Computed values

compound	space group	system	functional	remark	result
hydroxyl-covered monoclinic HfO2(-111) with OH densities of 2.3 nm⁻² (terminal) and 2.3 nm⁻² (bridging)	-	C atom (in C7H11NZr; bonded to H, 2 C and Zr; one of 5 alike) of the adsorbed product of the step O-H* + O-Zr(C5H5)(NMe2)2* → (O)2Zr(C5H5)(NMe2)* + HNMe2 (earlier: ZrCp(NMe2)3 binds at O-H and loses NMe2 as HNMe2), adsorption density 0.76 nm⁻²	r2SCAN on r2SCAN+rVV10 geometries	the product may have lower forms	Bader charge on C in the ground state -0.15 e; atoms-in-molecules (AIM) charge on C with the core vacancy present and its charge counted -1.27 e; Bader electrons gained by the adsorbate upon core-hole creation (overestimates the charge transfer) 0.20; CLS_max − CLS_min for C 1s over like atoms (initial state) 0.27 eV
wurtzite GaN	-	boron–beryllium defect pair (B_Ga–Be_i), ground-state structure at each charge state q	r2SCAN	not checked against measurements	relaxation volume in charge state 0 3.7 Å³; slope of the defect formation energy versus biaxial strain in the (001) plane (tensile positive) for charge state 0 -184 meV/%; rate of change of the formation energy with uniaxial-stress tensile strain along [100], q = 0, lowest value over orientations -155 meV/%; highest slope of formation energy vs. tensile strain among defect orientations, uniaxial stress along [100], charge 0 123 meV/%
hydroxylated cubic bixbyite Y2O3(111) at a bridging OH coverage of 3.1 per nm²	-	band of the antisymmetric Si-C stretch of CH3 bonded to Si (mixed with the rock of CH3 bonded to Si; 2 modes per cell) at the reacting site after the step O-H* + SiMe3(NMe2) → O-SiMe3* + HNMe2, in-plane cell area of 1.9 nm²	PBEsol	not checked against measurements; the product may have lower forms	IR intensity per cell with the field normal to the surface 0.2 km/mol
ordered Ga0.25Al0.75P	P-43m	arsenic interstitial (As_i), ordered phase of the alloy	DD-RSH-CAM	a lower state may be missing; a further charge may be stable; this method missed its lab check	lowest stable charge state q -1 e
amorphous multicomponent oxide with In, Ga and Zn cations in a mole ratio of 2:3:1	-	In atom (neighbours O at 2.02, 2.04, 2.07, 2.18 and 2.40 Å; nearest metal Ga at 2.90 Å; 2.54 Å from the defect) at an O vacancy (charge +2; the missing O was bonded to 1 In and 2 Ga; nearest metals Ga at 2.4 Å, In at 2.5 Å, Ga at 3.4 Å, In at 3.4 Å and Ga at 3.4 Å)	r2SCAN	such values missed their lab check, which had only other elements; a learned potential made the glass; includes a lasting rearrangement of the glass	¹¹⁵In NQCC (C_Q) 307 MHz; EFG asymmetry parameter η 0.52
the reaction CH3N(CH2)CH3* → CH3N(CH2)CH2* + H* on Al-terminated Ni2Al3(10-11)	-	-	rev-vdW-DF2	not checked against measurements	energy of reaction with all species adsorbed separately -0.43 eV
wurtzite Al0.75Sc0.25N alloyed with Si at 8.33% of the metal sites and C at 8.33% of the non-metal sites	-	no applied stress, one quasirandom Al32Sc12Si4C4N44 supercell, single-domain homogeneous reversal by way of the h-BN-type structure	PBEsol	not checked against measurements	activation barrier for ferroelectric switching 133.3 meV per formula unit; energy difference between the reversed and initial states at fixed dopant positions 42.5 meV per formula unit; switched charge density along c divided by two (P_s) 116.7 μC/cm²
alpha-Al2O3	-	yttrium–zirconium defect pair (Y_Al–Zr_Al), charge -1, spin 1, about C1 symmetry, nucleus: Zr with 6 O at 2.09 to 2.22 Å, part of the defect and with the most spin	DD-PBE0 on HSE06 geometries	hardly checked against measurements for such a metal; much of the isotropic part may be the PAW potential's error; the isotropic part is numerically unsure by about 3 MHz; the orbital term is left out, and may be large; the isotropic part lacks core polarization	a_iso(⁹¹Zr) 82.1 MHz
Si3H8(ads) → SiH3SiH2SiH2(ads) + H(ads) on Si-terminated CoSi2(111), CH2CHCH2-precovered at 6.3 nm⁻²	-	in-plane cell area 1.12 nm²	RPBE//rev-vdW-DF2	the surface itself rearranges; the layer rearranges into a higher form than its reference, and a lower one may exist; an adsorbed state may be short-lived; the barrier may be too high, as the path starts above the reactants' lowest state; the search may have missed a lower arrangement of the layer; a lower path may have been missed; only an estimate, as no saddle converged; the top lies below the separated reactants or products	reverse barrier referenced to the products adsorbed separately -0.23 eV
gas-phase dissociative ionization e⁻ + La(OH)(OEt)2 → La(OH)(OEt) + OEt⁺ (rearranged) + 2 e⁻	-	-	ωB97M-V//ωB97X-D3(BJ)	not checked against measurements	0 K thermochemical threshold energy 10.93 eV
zinc-blende SiC	-	missing carbon atom (v_C), μ_tot(q = +2) = 0 μB, μ_tot(q = +1) = 1 μB	HSE06	such barriers missed their lab check, and real ones can be far lower	classical barrier to hole trapping by the defect in charge state +1, from configuration-coordinate curves 0.53 eV
hydroxylated w-ZnO(0001) with a bridging OH coverage of 5.6 nm⁻²	-	surface Zn atom (bonded to 3 O, and to Cl of the adsorbate; 1.4 Å below the adsorbate-free surface's top heavy atom) beside reacted Cl2 (split into Cl (on Zn) and Cl (on O and Zn)), adsorption density 0.92 nm⁻²	r2SCAN+rVV10	the slab has an unscreened polarization field; other products may be lower	shortest Zn-O bond distance 1.92 Å; maximum bond distance r_max(Zn–O) 1.95 Å; surface–adsorbate Zn–Cl bond length 2.53 Å
product complex of the gas-phase silylation Pt(CH3)2(cod) + Si2Cl6 → Pt(SiCl3)(CH3)(cod) + SiCl3CH3	-	singlet; cod: 1,5-cyclooctadiene	r2SCAN-D4//ωB97X-D3(BJ)	not checked against measurements	relative enthalpy ΔH at 298 K (isolated reactants taken as zero) -167.6 kJ mol⁻¹
indium gallium oxide (amorphous, 2 In per 1 Ga)	-	O atom (bonded to 2 In and 1 Ga; 3.68 Å from the defect) at interstitial H (charge +1; as a hydroxyl; nearest metals In at 2.4 Å, In at 2.4 Å, In at 3.0 Å, Ga at 3.1 Å and Ga at 3.1 Å)	r2SCAN	not checked against measurements; a learned potential made the glass; without the cell's charged background, about 0.2 eV higher per unit of positive charge; with the core hole its sign may differ	O 1s BE shift (initial state only) vs. mean O BE of the defect-free film 0.59 eV; defect-induced initial-state shift in the O 1s binding energy of the same atom 0.16 eV
bare W(110)	-	I atom (bonded to 3 W of the surface) of reacted TiI4 (split into I3Ti (on W) and I (on W)), coverage 0.88 per nm²	r2SCAN ΔSCF on r2SCAN+rVV10 geometries	not checked against measurements; other products may be lower	core-level I 3d5/2 binding-energy shift (relative to I bonded to Ti in gaseous titanium tetraiodide, after adding the adsorbate-free surface's work function) -0.80 eV; initial-state part of the I 3d5/2 shift (relative to I bonded to Ti in gaseous titanium tetraiodide, after adding the adsorbate-free surface's work function) 1.54 eV; final-state (screening) part of the I 3d5/2 shift (relative to I bonded to Ti in gaseous titanium tetraiodide, after adding the adsorbate-free surface's work function) -2.34 eV
gaseous Cu(acac)(thf)	-	name: (acetylacetonato)(tetrahydrofuran)copper	G0W0@ωB97X-D3(BJ)//ωB97X-D3(BJ)	not checked against measurements	ionization energy of occupied level 1, counted from the highest, degenerate levels grouped 6.8 eV; ionization energy of occupied level 2, counted from the highest, degenerate levels grouped 7.7 eV; ionization energy of occupied level 3, counted from the highest, degenerate levels grouped 8.0 eV; ionization energy of occupied level 4, counted from the highest, degenerate levels grouped 8.3 eV; ionization energy of occupied level 5, counted from the highest, degenerate levels grouped 8.5 eV; ionization energy of occupied level 6, counted from the highest, degenerate levels grouped 9.6 eV